Calculated properties

crystal, space group, method, atomic volume [Å3/atom]
PbSiP₂, P3m1, PBE+D3(BJ), 25.4
TaSi₂C₃, Imm2, DFT-PBE, 11.7